Within optB88-vdW//rev-vdW-DF2, the reaction Rh(hfac)(CO)2* → Rh(hfac)(CO)* + CO* on Rh(100) (hfac: hexafluoroacetylacetonate) (remark: this method puts whole depositions too far uphill) is found to have a Δ_rE for separately adsorbed species of -0.08 eV. the surface reaction Ru(PF3)5_ads → Ru(PF3)4_ads + PF3_ads on Ru(0001) with an I precoverage of 2.5 × 10¹⁴ atoms/cm² (surface cell area 1.59 nm²) was studied in RPBE//rev-vdW-DF2 (remark: this method puts whole depositions too far uphill; an adsorbed state may be short-lived; the layer rearranges into a lower form than its reference; the layer has a lower arrangement that the search missed; the search may have missed a lower arrangement of the layer), where its Δ_rE for separately adsorbed species equals -1.03 eV. Within rev-vdW-DF2, the loss of one H atom from adsorbed SiHF to the Co/Si-terminated CoSi2(110) surface, leaving SiF* and H* (remark: not checked against measurements) is found to have a Δ_rE for separately adsorbed species of -0.45 eV. Within optB88-vdW//rev-vdW-DF2, AlH3Cl* + NiCl* -> AlH2Cl* + NiHCl* on Al-terminated NiAl (100) (remark: this method puts whole depositions too far uphill) is found to have a Δ_rE for separately adsorbed species of -0.14 eV. Within RPBE//r²SCAN+rVV10, the etch step (*N)SiF3 + HF(g) + HF(g) → *NH + HF(g) + SiF4(g) (HF breaking the last Si-N back bond, with a second HF as the proton's relay; once the site has reacted with 2 HF) on a-Si3N4 surface model with 4.3 NH2 sites and 4.3 NH sites per nm² (scission of the 1.68 Å bond at the Si with starting bonds Si-F 1.57, 1.58, 1.59 Å and Si-N 1.68 Å, in-plane cell area 1.16 nm²) (remark: not checked against measurements; its edge-sharing tetrahedra may be unusually reactive; one patch of a glass that a learned potential made; one site of one small amorphous model; the reference surface relaxed to a lower form; the surface is metastable, as it has a lower form) is found to have an energy of the separated products relative to the separated reactants of -1.15 eV. Within rev-vdW-DF2 on r²SCAN+rVV10 geometries, the reaction Ge-Se + H2O → Ge-OH + H-Se of one molecule with one Ge-Se bond in GeSe2 (amorphous) (attack on the Ge of an GeSe4 unit at one 2.41 Å bond chosen for a low saddle point, leaving Se shared by 2 Ge with a bridging angle of 108°) (remark: the same calculation in r2SCAN+rVV10 missed its lab check on reaction energies; a learned potential made the glass) is found to have a ΔE_r with respect to the isolated gas molecule and the empty glass host (exothermic if < 0) of -0.05 eV. Within r²SCAN+rVV10//rev-vdW-DF2, CH3N(CH2)CH2(ads) → CH2N(CH2)CH2(ads) + H(ads) on the Pt(111) surface (remark: not checked against measurements) is found to have a Δ_rE for separately adsorbed species of -0.41 eV. the reaction CN* → C* + N* on Al/Co-terminated CoAl(110) precovered with 6.6 AlCl per nm² (surface cell area 0.91 nm²) was studied in optB88-vdW//rev-vdW-DF2 (remark: not checked against measurements; an adsorbed state may be short-lived), where its Δ_rE for separately adsorbed species equals 0.46 eV. the reaction Zn(C2H5)2Cl* → Zn(C2H5)2* + Cl* on W(110) was studied in RPBE//rev-vdW-DF2 (remark: this method puts whole depositions too far uphill; a bond is so stretched that an adsorbate may be little more than its pieces), where its Δ_rE for separately adsorbed species equals -1.23 eV. Within r²SCAN+rVV10//rev-vdW-DF2, the dissociation of adsorbed SiH3CH3 into adsorbed CH3 and SiH3 on the Ni/Si-terminated NiSi(111) surface bearing 1.9 cyclopentadienyl (Cp) per nm² (surface cell area 1.54 nm²) (remark: not checked against measurements; an adsorbed state may be short-lived) is found to have a Δ_rE for separately adsorbed species of -1.38 eV. Within r²SCAN+rVV10//rev-vdW-DF2, Al(CH3)2* + RuF5* → Al(CH3)2F* + RuF4* on RuAl(110) (Al/Ru termination) (remark: this method puts whole depositions too far uphill; the energy of spin polarization is rev-vdW-DF2's; the slab's lower magnetic state isn't used) is found to have a Δ_rE for separately adsorbed species of -1.54 eV. Within HSE06-D3(BJ)//r²SCAN+rVV10, the etch step (*O)2Si(CH3)2 + HF(g) + NH3(g) → (*O)SiF(CH3)2 + *OH + NH3(g) (HF breaking the Si-O back bond, with NH3 as the proton's relay) on amorphous SiO2 with 4.1 × 10¹⁴ Si-CH3 groups/cm² (Si site with initial bond lengths Si-O 1.64, 1.65 Å and Si-C 1.84, 1.85 Å, breaking the 1.64 Å bond, 1.45 nm² cell) (remark: not checked against measurements; may include the release of crowding strain; one patch of a glass that a learned potential made; one site of one small amorphous model) is found to have an energy of the separated products relative to the separated reactants of -0.36 eV and a ΔE_rxn from isolated reactants to adsorbed products (before desorption) of -1.01 eV.